Simulation summary

monoclinic BiNdTl2S4 [P2/m, #10] | r2SCAN+rVV10 (remark: 4f levels left out) | theoretical direct gap E_g^dir: 1.48 eV
Sr6ZnIn5 [Cmmm] | r2SCAN | second-order elastic constant C44: 30.0 GPa | second-order elastic constant C55: 30.9 GPa | second-order elastic constant C66: 7.9 GPa